First-principles data

Formula & Space group & Case & Functional & Remark & Result \\
\hline
HfO2 with the monoclinic P21/c structure and dual cation substitution by La (9.38%) and P (9.38%) & - & no applied stress, one SQS realization with cell contents Hf26La3P3O64 & r2SCAN+rVV10 & not checked against measurements & Hill bulk modulus, B_H 147 GPa; arithmetic mean of the Voigt and Reuss shear moduli 69 GPa \\
C & Fd-3m & W_{i} diffusion, path: the lowest for long-range travel, charge 0 & r2SCAN & a rival form or path lies close; this method missed its lab check & E_m(ΔV/V_0 = -1.5%, hydrostatic strain) 4.105 eV; E_m(ΔV/V_0 = +1.5%, hydrostatic strain) 3.841 eV; migration energy at +2% biaxial strain in the (001) plane for the most favorable orientation 3.609 eV; migration energy at -1% strain under uniaxial stress along [110], most favorable orientation 3.774 eV; migration energy at +1% strain under uniaxial stress along [110], most favorable orientation 3.901 eV \\
gas-phase reaction ReCp(CO)2(NH3) → ReCp(CO)2 + NH3 & - & - & ωB97M-V//PBE0-D3(BJ) in PySCF & not checked against measurements & bond dissociation enthalpy (BDE) at 298 K 153.8 kJ/mol \\
the gas-phase dissociative electron attachment e⁻ + WSCl → WS + Cl⁻ & - & - & CCSD(T)//ωB97X-D3(BJ) & not checked against measurements; a ground state's spin is unsure & reaction threshold energy from thermochemistry at 0 K 1.05 eV \\
single Cu adatom at a B-type step on Cu(111) with 50% Zn in the edge row, at every other site & - & - & transition-state theory on PBEsol with r2SCAN+rVV10's prefactor & the same calculation in r2SCAN+rVV10 missed its lab check on barriers; the added element's arrangement is assumed; only a scale, as the barrier is under 3 kT & single-path rate of terrace migration by hopping at 25 °C 2.2e+11 s⁻¹; single-path rate of terrace migration by hopping at 100 °C 3.4e+11 s⁻¹; single-path rate of terrace migration by hopping at 250 °C 5.6e+11 s⁻¹; single-path rate of terrace migration by hopping at 400 °C 7.5e+11 s⁻¹ \\
hydroxylated monoclinic ZrO2(-111) surface (4.5 bridging OH/nm²) & - & O atom (in C2H3O2; bonded to C; accepting 2 H bonds from O) of reacted acetic acid (split into C2H3O2 (on Zr) and H (on O)), 0.75 nm⁻² coverage & PBEsol ΔSCF on r2SCAN+rVV10 geometries & not checked against measurements; other products may be lower & O 1s core-level shift with respect to C-bound O in gaseous AcOH -1.72 eV \\
bare TiN(100) slab & - & MoOCl4 adsorbed on a full inhibitor layer of acetylacetone (enol) (bound by Hacac → C5H7O2* + ½ H2; 3.4 per nm²), less one molecule per cell,, 1.78 nm² supercell, gas pressure 10 Pa & transition-state theory on rev-vdW-DF2//r2SCAN+rVV10 & not checked against measurements; its electronic state is in doubt; with estimated vibrations & log10(θ) at adsorption-desorption equilibrium for the intact molecule, 400 °C, reactions ignored 0.0 \\
Si-N bond scission by aqueous H3PO4 in Si(OH)3-NHSi(OH)3 (a model cluster for Si3N4) & - & with 3 extra explicit water molecules and 1 M etchant, via an associative route & r2SCAN-D4/SMD//B3LYP-D4 & this method missed its lab check; the change with temperature is unreliable; ωB97M-V's Si-N barriers are far below those from measured etch rates & log₁₀(k_TST/s⁻¹) per bond (80 °C, [etchant] = 1 M) 7.2; log₁₀(k_TST/s⁻¹) per bond (160 °C, [etchant] = 1 M) 6.0 \\
conversion of adsorbed MoO(NH3)Cl2 to adsorbed MoO(HCl)(NH2)Cl on Mo/N-terminated β-Mo2N(001) & - & - & rev-vdW-DF2 & this method puts whole depositions too far uphill & reaction energy with each species adsorbed separately 1.42 eV \\
InAs (F-43m) with 6.25% of the As atoms replaced by S (1.1×10²¹ cm⁻³) & - & without spin-orbit coupling, r2SCAN+rVV10 cell size and shape kept as before doping, periodically spaced neutral dopants & TASK on r2SCAN geometries & the same calculation in HSE06 missed its lab check & calculated band gap change of the undoped host at the same electron concentration in a jellium background -0.037 eV \\
gas-phase dissociative electron attachment e⁻ + tBuCHO → CH3C(CH2)(CH3)CHO + H⁻ & - & parent molecule: 2,2-dimethylpropanal & CCSD(T)//ωB97X-D3(BJ) & not checked against measurements & reaction threshold energy from thermochemistry at 0 K 3.59 eV \\
amorphous-phase Si3N4 & - & reaction Si-N + NH3 → Si-NH2 + H-N of one molecule with one Si-N bond, one typical bond, r = 1.74 Å, θ(Si–N–Si) = 109°/130° to it, nearest neighbors of attacked Si: 4 N, of leaving N: 3 Si & transition-state theory on r2SCAN+rVV10 & not checked against measurements; a learned potential made the glass; other bonds change too; may be several orders of magnitude too high; includes the molecule's move from another atom, where it may react more easily; the attacked bond doesn't fully break; a higher saddle may lie on the way; no tunnelling or back reaction & lg k at 25 °C (rate constant k in s⁻¹, reactant molecule already beside the bond) -8.0 \\
gas-phase reaction H2O → OH + H & - & - & PBE0-D3(BJ) & not checked against measurements & reaction enthalpy Δ_rH at T = 298 K 479.1 kJ/mol; entropy of reaction at 298 K and 1 bar 110 J/(mol K) \\
m-HfO2 & - & substitutional N impurity at the O site next to a substitutional Mg impurity at the Hf site, defect charge +2, S = 1/2, O position (3 × Hf, d_avg = 2.08 Å), ~C1 point symmetry & HSE06 & - & summed spin population Σρ(Hf) 0.05 electrons; summed spin population Σρ(Mg) 0.02 electrons; summed spin population Σρ(N) 0.56 electrons; summed spin population Σρ(O) 0.37 electrons \\
Ir(111), with a quarter layer of O in fcc hollows (2×2) & - & C atom (in C10H28N5Ta; bonded to N, and to 3 Ir of the surface) of reacted Ta(NMe2)5 (split into C10H28N5Ta (on Ir and O) and 2 × H (on Ir)), coverage 0.98 per nm² & PBEsol ΔSCF on r2SCAN+rVV10 geometries & not checked against measurements; other products may be lower & C 1s binding energy plus the adsorbate-free surface's work function, minus the 1s binding energy of C bonded to 3 H and N in gas-phase Ta(NMe2)5 0.02 eV \\
the aqueous cleavage of the Si-O bond of Si(OH)3-OSiF3 (a cluster model of SiO2) by F⁻ & - & 3 further explicit waters, etchant at 1 mol/L, associative path & ωB97M-V/C-PCM//B3LYP-D4 & this method missed its lab check & free energy of activation ΔG_act (25 °C, max. rise from reactants or any prior minimum) 25.6 kJ/mol; log₁₀(k_TST/s⁻¹) per bond (25 °C, [etchant] = 1 M) 8.3 \\
gaseous In(iBu) & - & name: isobutylindium & ωB97M-V//ωB97X-D3(BJ) & not checked against measurements & adiabatic electron affinity (EA_a) 0.19 eV \\
clean (10-10) surface of GaN & - & surface Ga atom (bonded to 4 N; 0.8 Å below the surface's top heavy atom; one of 6 alike) & r2SCAN+rVV10 & - & smallest bonded Ga–N distance 1.88 Å; maximum Ga–N bond length 2.03 Å \\
amorphous SiO2 with 4.1 OH per nm² & - & reaction [C4H10O2Si]H* + HfCp(NMe2)3 → [C4H10O2Si]Hf(C5H5)(NMe2)2* + HNMe2 (HfCp(NMe2)3 = (cyclopentadienyl)tris(dimethylamido)hafnium) at a full inhibitor layer of butyltrihydroxysilane (bound by Si(nBu)(OH)3 + H* → SiC4H11O2* + H2O; 2.8 per nm²), 1.45 nm² cell, gas at 10 Pa & transition-state theory on rev-vdW-DF2//r2SCAN+rVV10 & not checked against measurements; from a constrained structure, not a true saddle; one patch of a glass that a learned potential made; the slab has a lower form; the true top may be higher; with estimated vibrations & log10 of the site-normalised net rate (s⁻¹) at 150 °C, parallel reactions not considered -4.3; log10 of the site-normalised net rate (s⁻¹) at 250 °C, parallel reactions not considered -4.5; log10 of the site-normalised net rate (s⁻¹) at 350 °C, parallel reactions not considered -4.6 \\
amorphous InGaZnO4 with 0.9 HF nm⁻² adsorbed on the clean surface & - & surface unit cell of 1.16 nm² & r2SCAN+rVV10 & from a provisional projection; one patch of a glass that a learned potential made & mean F-In ICOHP (added F bonded to 1 In and 1 Zn, with at least one of those over 0.6 Å above it) -3.33 eV; mean F-In bond order ICOBI (added F bonded to 1 In and 1 Zn, with at least one of those over 0.6 Å above it) 0.31; mean F-Zn ICOHP (added F bonded to 1 In and 1 Zn, with at least one of those over 0.6 Å above it) -1.10 eV; mean F-Zn bond order ICOBI (added F bonded to 1 In and 1 Zn, with at least one of those over 0.6 Å above it) 0.12 \\
gaseous MoCl2(OEt) & - & name: dichloro(ethoxo)molybdenum & ωB97M-V without VV10//ωB97X-D3(BJ) & not checked against measurements & electronic contribution to the mean static polarizability 14.6 Å3 \\
amorphous mixed oxide of indium, gallium and zinc in the atomic proportions 5:1:6 & - & O atom (bonded to 1 In and 3 Zn; 3.13 Å from the defect) at an O vacancy (charge 0; the missing O was bonded to 1 In, 1 Ga and 1 Zn; nearest metals Zn at 1.5 Å, Ga at 1.7 Å, In at 2.7 Å, Zn at 3.2 Å and Zn at 3.4 Å) & LAK on r2SCAN geometries & such values missed their lab check; a learned potential made the glass; it may ionize in a larger cell & ¹⁷O quadrupolar coupling constant C_Q 2.00 MHz \\
Si & Fd-3m & Al on Si's site at the intrinsic stacking fault on (111), charge -1, relative to its site in the bulk & HSE06 on r2SCAN geometries (VASP) & not checked against measurements & E_seg (hexagonal stacking, 0.4 Å from the fault midplane) -0.053 eV; E_seg (hexagonal stacking, 2.8 Å from the fault midplane) -0.037 eV \\
TlAuSb & Pna21 & r2SCAN-relaxed structure, c < a < b & LAK + Boltzmann transport with a constant mean free path & the same calculation in r2SCAN missed its lab check; without dispersion, so weakly bound layers or chains may lie too far apart; so anisotropic that a polycrystal's value can lie far from the mean & apparent carrier concentration from the magnitude of the mean Hall coefficient at 295 K 0.253 ×10²² cm⁻³; Hall mobility per nanometre of carrier mean free path (T = 295 K) 3.26 cm²/Vs \\
(2×1)-reconstructed Ge(100) surface with each dimer atom capped by a single H & - & band of the skeletal bend at N bonded to two C and Hf (mixed with the skeletal bend at Hf bonded to Ge and three N; the 2nd highest in wavenumber of 3 such; one mode per cell) at the reacting site after the step Ge-H* + Hf(NEtMe)4 → Ge-Hf(NEtMe)3* + HNEtMe, 1.3 nm² supercell & PBEsol & not checked against measurements; the product may have lower forms; rough, from few k-points & integrated IR absorption intensity per cell, summed over both in-plane polarisations 2.4 km/mol \\
the gas-phase dissociative electron attachment e⁻ + OsOCl4 → OsOCl3⁻ + Cl & - & - & r2SCAN-D4//ωB97X-D3(BJ) & not checked against measurements & reaction threshold energy from thermochemistry at 0 K -0.41 eV \\
the aqueous cleavage of the Si-N bond of Si(NHSiH3)2(OH)-NHSiH3 (a cluster model of silicon nitride) by acid hydrolysis with H3O⁺ & - & 3 further explicit waters, etchant at 1 mol/L, associative path & LC-ωPBE-D3(BJ)/SMD//B3LYP-D4 & this method missed its lab check; ωB97M-V's Si-N barriers are far below those from measured etch rates & free energy of activation ΔG_act (25 °C, max. rise from reactants or any prior minimum) 53.3 kJ/mol; log₁₀(k_TST/s⁻¹) per bond (25 °C, [etchant] = 1 M) 3.4 \\
ZnO (wurtzite), Sr content 16.7% of cation sites & - & fully relaxed, single Zn40Sr8O48 SQS, single domain & LDA & the same calculation in r2SCAN+rVV10 missed its lab check & piezo coefficient d33 18.8 pm/V; piezo coefficient d31 -9.0 pm/V; piezo coefficient d15 -16.0 pm/V; effective piezoelectric coefficient d33,f of a clamped film along c 7.84 pm/V \\
thermal ALD of RhSi on silicon-terminated RhSi(011) (MnP structure type, b < a < c) with RhH(PF3)4 as the precursor followed by the co-reactants SiH4 and then H2 & - & doses: 10 Pa for 2 s then 100 Pa for 10 s then 100 Pa for 10 s, with 5 s purges & a mean-field microkinetic model on optB88-vdW//rev-vdW-DF2 (worse than guessing on published processes) & this model missed its lab check; growth from the precursor alone may be false; some by-products' volatility is assumed; self-limited growth & net growth per cycle (GPC) of Rh at 400 °C 1.9 atoms/nm²; net growth per cycle (GPC) of Si at 400 °C 2.6 atoms/nm² \\
the gas-phase dissociation FeCp(NH2)⁻ → Fe(NH2) + Cp⁻ & - & - & ωB97M-V//ωB97X-D3(BJ) & not checked against measurements; a ground state's spin is unsure & reaction energy for dissociation at 0 K 2.62 eV \\
gas-phase reaction Ti(NEtMe)4 + H2O → Ti(NEtMe)3(OH) + HNEtMe & - & - & transition-state theory on r2SCAN-D4//PBE0-D3(BJ) & not checked against measurements; the barrier from the reactants' complex may be much higher & log10 of the rate per molecule in s⁻¹ at a co-reactant partial pressure of 100 Pa and 200 °C 0.9; log10 of the rate per molecule in s⁻¹ at a co-reactant partial pressure of 100 Pa and 300 °C 1.0; log10 of the rate per molecule in s⁻¹ at a co-reactant partial pressure of 100 Pa and 400 °C 1.1 \\
formation of H2O and Ge(OH)2(SiH3)2 from H2O2 and GeH(OH)(SiH3)2 in aqueous solution & - & 1 M undissociated species in pure water, implicit solvent only & ωB97M-V/SMD//B3LYP-D4 & checked against only a few measurements & Gibbs free energy of reaction at 25 °C -372.8 kJ/mol; electronic energy change of the reaction -389.4 kJ/mol \\